Compound; Space group; System; Theory; net spin moment [μB per atom]
monoclinic V2Al2O7; C2/c, No. 15; (001) facet, 4.8 Å film; hybrid DFT (HSE06); 0.18
AlMn; -; (100) thin film, about 8 Å thick (on the ordered crystal's own axes), with Sn for the outermost Al; DFT (LDA); 1.13